calcium titanium nitride Ca$_7$TiN$_6$ (No. 72)
functional: DFT-r2SCAN
effective hole mass along the crystallographic c axis: 1.5 m₀
m$_h$* (∥ b): 2.2 m₀
effective hole mass parallel to a: 3.3 m₀

NaLuP2Se6 (P-31c)
functional: r²SCAN+rVV10
hole effective mass m$_h$* in the (001) plane: 2.8 m₀
effective hole mass along the crystallographic c axis: 2.5 m₀

KBH4 (P42/nmc)
functional: DFT-r2SCAN
hole effective mass m$_h$* in the (001) plane: 2.5 m₀
effective hole mass along the crystallographic c axis: 14 m₀

GaGe$_4$V$_{20}$S$_{40}$ (No. 82)
functional: DFT-r2SCAN
hole effective mass m$_h$* in the (001) plane: 31 m₀
effective hole mass along the crystallographic c axis: 9.5 m₀

RbFe(CO$_3$)$_2$ (No. 148)
functional: r²SCAN+U
hole effective mass m$_h$* in the (001) plane: 3.5 m₀

thallium copper mercury iodide Tl$_2$CuHgI$_6$ (No. 12)
functional: r²SCAN+rVV10
valence-band hole effective mass at an angle of 3° to the reciprocal axis a*: 12 m₀
effective hole mass at right angles to that direction: 1.3 m₀

Rb3CaMn2Br9 (P-3m1)
functional: r²SCAN+U+rVV10
hole effective mass m$_h$* in the (001) plane: 2.4 m₀
effective hole mass along the crystallographic c axis: 6.2 m₀

Fe$_2$InI$_6$Cl$_2$ (No. 1)
functional: r²SCAN+U+rVV10
valence-band hole effective mass at an angle of 11° to a: 0.72 m₀
effective hole mass at 11 degrees from the direction perpendicular to the a–c plane: 1.7 m₀
m* of holes at 2° from the normal to (001): 24 m₀